Task: estimate the r2SCAN result for HfCoGe (Pnma).
Answer: V/N 15 Å³/atom

Q: What does HSE12s give for C$_6$H$_2$Br$_2$N$_2$O (P2$_1$2$_1$2$_1$) (at 3 GPa)?
A: The m$_e$* is 2.72 m_e.

Task: estimate the SevenNet-l3i5 (machine-learned potential) result for CaAg$_2$CuF$_8$ (calcium silver copper fluoride) (I-4).
Answer: formation energy per atom -1.9 eV atom⁻¹

Task: estimate the mBEEF result for Y2TiAu6 (P6/mmm) (remark: doubtful).
Answer: density of states within about 0.2 eV of the Fermi energy 0.689 states/eV per atom

Q: What does EAM (force field) give for Co2Pt2PdNi (P4mm) (-0.75% biaxial strain in the (001) plane)?
A: The energy difference ΔE with respect to the unstrained lattice is 0.714 meV/atom and the mean in-plane stress (negative in compression) is -1.199 GPa.

Task: estimate the HSE06 result for Ti$_2$IrPtCu$_2$Al$_2$ (P-4m2) (remark: doubtful: it includes the strain energy of another functional's geometry).
Answer: formation energy per atom -0.8 eV atom⁻¹

Q: What does PBEsol+U+SOC give for RbPrS2 (R-3m) (+0.75% biaxial strain in the (0001) plane)?
A: The largest local spin magnetic moment μ$_{spin}$ is 1.868 Bohr magnetons and the maximum absolute site-resolved orbital moment m$_{orb}$ is 1.114 Bohr magnetons.

Task: estimate the HSE06 result for Zn5Hg2Se7 (R3m).
Answer: V/N 25 Å³/atom

Q: What does PET-MAD-S 1.6 (machine-learned potential) give for Ga$_2$AlB$_2$N$_5$ (R3m)?
A: The formation energy per atom is -0.8 eV atom⁻¹.

Q: What does PBEsol give for the Nb-Mg-Ag compound Nb$_6$Mg$_3$Ag (Amm2) (on the lattice of Nb6AgHg3)?
A: The density of states within about 0.2 eV of the Fermi energy is 0.718 states/eV per atom, the G$_{VRH}$ is 46.15 GPa, the aggregate Young's modulus Y (VRH) is 120.6 GPa, the Poisson's ratio from the Hill-averaged bulk and shear moduli is 0.306, the polycrystalline P-wave velocity is 4.961 km/s and the transverse sound velocity v$_t$ of the polycrystalline aggregate is 2.621 km/s.

Task: estimate the PET-OMAD-S (machine-learned potential) result for CsInCdCl$_6$ (cesium indium cadmium chloride) (P312) (on the lattice of CsGaCdCl6).
Answer: G$_{VRH}$ 6.14 GPa, aggregate Young's modulus Y (VRH) 16.86 GPa, C11 34.81 GPa, C12 20.47 GPa, C13 18.04 GPa and C33 23.70 GPa

Task: estimate the HSE06 result for the Ca-Ir-Al-Sn compound CaIrAlSn (Cmc2$_1$) (at 2 GPa).
Answer: density of states within about 0.2 eV of the Fermi energy 0.383 states/eV per atom

Q: What does PBEsol give for Ti4VIn3 (I4/mmm)?
A: The density of states within about 0.2 eV of the Fermi energy is 0.622 states/eV per atom, the G$_{VRH}$ is 41.90 GPa, the aggregate Young's modulus Y (VRH) is 112.6 GPa, the C11 is 206.6 GPa, the C12 is 44.15 GPa and the C13 is 111.6 GPa.

Q: What does HSE06 give for CaCrCl$_6$ (calcium chromium chloride) (R-3) (remark: without LO-TO splitting)?
A: The ω$_{max}$(Γ) is 326 cm⁻¹.

Task: estimate the LDA result for AgCo4 (I4/m) (+1.5% biaxial strain in the (001) plane).
Answer: magnetization M 1.3 Bohr magnetons per atom

Q: What does r2SCAN give for orthorhombic perovskite SZO (Pnma) (+2.4% uniaxial strain along [100], other dimensions held)?
A: The energy difference ΔE with respect to the unstrained lattice is 6.598 meV/atom and the σ$_{uniaxial}$ (tensile > 0) is 6.243 GPa.

Task: estimate the r2SCAN result for the Ta-W-Cu compound TaW$_3$Cu$_2$ (Cmmm) (+3% uniaxial strain along [010]).
Answer: distance from Cu to its farthest first-shell neighbor 3.214 Å and avg. transverse strain ε$_T$ -0.787 %

Q: What does BLYP give for VRu$_2$MoN$_4$ (vanadium ruthenium molybdenum nitride) (P-3m1)?
A: The density of states within about 0.2 eV of the Fermi energy is 0.834 states/eV per atom.

Q: What does r²SCAN+D3(BJ)+SOC give for C$_2$H$_3$AuClN (P2$_1$/m) (at 1 GPa)?
A: The calculated bandgap energy is 3.3 eV.

Q: What does PBEsol give for CdFeC$_2$O$_6$ (R-3) (spins ferromagnetic)?
A: The V/N is 10 Å³/atom.

Task: estimate the HISS result for CaPd$_2$GeSi (P4/nmm).
Answer: density of states within about 0.2 eV of the Fermi energy 0.348 states/eV per atom

Task: estimate the SOGGA result for RbKLiAs (P21/m) (remark: doubtful: it includes the strain energy of another functional's geometry).
Answer: formation energy per atom -0.4 eV atom⁻¹

Task: estimate the PBEsol result for Fe$_6$BP$_2$ (P-62m) (spins ferromagnetic).
Answer: magnetization M 1.2 Bohr magnetons per atom

Q: What does rVV10 give for P1 Si1 Te2 Ti2 (P-4m2, #115)?
A: The bulk elastic modulus is 52 GPa.